compound  space group  system  functional  remark  result
Pt1 Si1 Ti1  No. 62  (001) biaxial strain, ε = +0.8%  PBE  -  energy difference ΔE with respect to the unstrained lattice 1.957 meV per atom; direction-averaged in-plane stress σip (positive for tension) 2.569 GPa
Al3 Hf1 Ni3 Zr2  No. 38  (001) biaxial strain, ε = +0.75%  MACE-MPA-0 (machine-learned potential)  -  energy difference ΔE with respect to the unstrained lattice 1.160 meV per atom; direction-averaged in-plane stress σip (positive for tension) 1.536 GPa
Pb1 Se1 Sn1 Te1  No. 123  [100] axis strained uniaxially by +3%  r2SCAN  -  energy difference ΔE with respect to the unstrained lattice 4.645 meV per atom; uniaxial tensile stress (negative in compression) 1.627 GPa
ThSi  P63/mmc  +3% uniaxial strain along [0001], other dimensions held  PET-OMat-S (machine-learned potential)  -  energy difference ΔE with respect to the unstrained lattice 16.60 meV per atom; uniaxial tensile stress (negative in compression) 5.085 GPa
tungsten disulfide  -  freestanding sheet, under an in-plane biaxial strain of +2%  SevenNet-0 (machine-learned potential)  -  energy difference ΔE with respect to the unstrained lattice 12.05 meV per atom; avg. in-plane σ2D (tension > 0) 3.166 N/m
ordered Ba0.5Sr0.5TiO3  No. 123  [001] axis strained uniaxially by -3%  PET-OMat-S (machine-learned potential)  -  energy difference ΔE with respect to the unstrained lattice 9.469 meV per atom; uniaxial tensile stress (negative in compression) -8.275 GPa
ordered BiTe0.5Se0.5  No. 156  [1-100] axis strained uniaxially by -3%  PET-MAD-S 1.6+D3(BJ) (machine-learned potential)  -  energy difference ΔE with respect to the unstrained lattice 3.789 meV per atom; uniaxial tensile stress (negative in compression) -1.243 GPa
CaMnTe2  C2/m  -0.75% uniaxial strain along [010]  SevenNet-l3i5 (machine-learned potential)  -  energy difference ΔE with respect to the unstrained lattice 0.259 meV per atom; uniaxial tensile stress (negative in compression) -0.383 GPa
Al2 Co1 Ni1  No. 123  (110) in-plane biaxial strain of -3.6%, no out-of-plane cell relaxation  SevenNet-0 (machine-learned potential)  -  energy difference ΔE with respect to the unstrained lattice 37.25 meV per atom; direction-averaged in-plane stress σip (positive for tension) -15.39 GPa
bismuth tellurochloride  No. 186  (0001) biaxial strain, ε = -1%  LDA  -  energy difference ΔE with respect to the unstrained lattice 1.310 meV per atom; direction-averaged in-plane stress σip (positive for tension) -0.563 GPa
luzonite-type In3GaAs4  P-43m  -1.5% uniaxial strain along [110]  LDA  -  energy difference ΔE with respect to the unstrained lattice 1.300 meV per atom; uniaxial tensile stress (negative in compression) -1.161 GPa
Pb3 S1 Se2  No. 12  (001) in-plane biaxial strain of +3.6%, no out-of-plane cell relaxation  LDA  -  energy difference ΔE with respect to the unstrained lattice 26.48 meV per atom; direction-averaged in-plane stress σip (positive for tension) 4.177 GPa
Ba4Hf2ZrTiO12  I4mm  -0.5% uniaxial strain along [100]  PET-OMAD-S (machine-learned potential)  doubtful  energy difference ΔE with respect to the unstrained lattice 0.314 meV per atom; uniaxial tensile stress (negative in compression) -1.393 GPa
Au1 In1 Mg2  No. 25  (010) biaxial strain, ε = +1%  PBE  doubtful  energy difference ΔE with respect to the unstrained lattice 0.858 meV per atom
ordered AgInS0.5Se1.5  No. 5  [100] axis strained uniaxially by -1.5%  LDA  -  energy difference ΔE with respect to the unstrained lattice 0.647 meV per atom; uniaxial tensile stress (negative in compression) -0.515 GPa
InBNSb  P3m1  +2.4% biaxial strain in the (0001) plane, other dimensions held  PET-MAD-S 1.6 (machine-learned potential)  -  energy difference ΔE with respect to the unstrained lattice 13.92 meV per atom; direction-averaged in-plane stress σip (positive for tension) 5.032 GPa
ordered Zr0.5Ti0.5Te2  -  freestanding sheet, under an in-plane biaxial strain of +1.2%  PET-OMat-S (machine-learned potential)  -  energy difference ΔE with respect to the unstrained lattice 1.953 meV per atom; avg. in-plane σ2D (tension > 0) 0.597 N/m
ordered Ga0.5Al0.5N  No. 156  (0001) biaxial strain, ε = +1.2%  MACE-MPA-0+D3(BJ) (machine-learned potential)  -  energy difference ΔE with respect to the unstrained lattice 4.155 meV per atom; direction-averaged in-plane stress σip (positive for tension) 4.973 GPa
Ba3ZrTi2O9  P4mm  +1% uniaxial strain along [001]  PBEsol  -  energy difference ΔE with respect to the unstrained lattice 0.456 meV per atom; uniaxial tensile stress (negative in compression) 1.086 GPa
Ag1 Cs4 Li1 O8 V2  No. 8  [100] axis strained uniaxially by +1.5%  MACE-MPA-0 (machine-learned potential)  -  energy difference ΔE with respect to the unstrained lattice 0.194 meV per atom; uniaxial tensile stress (negative in compression) 0.199 GPa
MnFeNi  Cm  -1.5% uniaxial strain along [010]  SevenNet-0 (machine-learned potential)  -  energy difference ΔE with respect to the unstrained lattice 2.567 meV per atom; uniaxial tensile stress (negative in compression) -5.420 GPa
Ni3 Pt1 Si4  No. 6  (001) biaxial strain, ε = -0.5%  MACE-MPA-0 (machine-learned potential)  -  energy difference ΔE with respect to the unstrained lattice 0.480 meV per atom; direction-averaged in-plane stress σip (positive for tension) -1.199 GPa
zirconium silicon sulfide  No. 129  (001) biaxial strain, ε = +1%  PBE  -  energy difference ΔE with respect to the unstrained lattice 2.464 meV per atom; direction-averaged in-plane stress σip (positive for tension) 2.363 GPa
Ba2 Bi1 O6 Sb1  No. 225  uniaxially strained by +2% along [111], zero transverse strain  SevenNet-0 (machine-learned potential)  -  energy difference ΔE with respect to the unstrained lattice 3.579 meV per atom; uniaxial tensile stress (negative in compression) 3.445 GPa
Na1 S2 Yb1  No. 166  [0001] axis strained uniaxially by +1%  PBEsol  4f levels left out  energy difference ΔE with respect to the unstrained lattice 0.356 meV per atom; uniaxial tensile stress (negative in compression) 0.657 GPa
L12 AuCu3  -  [001] axis strained uniaxially by +2%  CHGNet 0.3.0 (machine-learned potential)  -  energy difference ΔE with respect to the unstrained lattice 0.820 meV per atom; uniaxial tensile stress (negative in compression) 1.014 GPa
Al1 Cu1 La4 O8  No. 12  (010) biaxial strain, ε = -2.4%  MACE-MPA-0 (machine-learned potential)  -  energy difference ΔE with respect to the unstrained lattice 11.19 meV per atom; direction-averaged in-plane stress σip (positive for tension) -5.491 GPa
Fe2 O6 Sr1 Zr1  No. 44  (001) biaxial strain, ε = -0.5%  MACE-MPA-0 (machine-learned potential)  -  energy difference ΔE with respect to the unstrained lattice 0.428 meV per atom; direction-averaged in-plane stress σip (positive for tension) -1.138 GPa
MnP-type NiSi  Pnma  -2% biaxial strain in the (010) plane  PBEsol  -  energy difference ΔE with respect to the unstrained lattice 5.861 meV per atom; direction-averaged in-plane stress σip (positive for tension) -3.837 GPa
Ru3IrO8  C2/m  +1.5% biaxial strain in the (001) plane  r2SCAN  doubtful  energy difference ΔE with respect to the unstrained lattice 4.610 meV per atom
Al1 As6 In5  No. 156  (0001) biaxial strain, ε = -2.25%  PET-MAD-S 1.6+D3(BJ) (machine-learned potential)  -  energy difference ΔE with respect to the unstrained lattice 10.90 meV per atom; direction-averaged in-plane stress σip (positive for tension) -2.944 GPa
Ge5Si9  R3m  -0.5% biaxial strain in the (10-10) plane  PBEsol  -  energy difference ΔE with respect to the unstrained lattice 0.662 meV per atom; direction-averaged in-plane stress σip (positive for tension) -0.985 GPa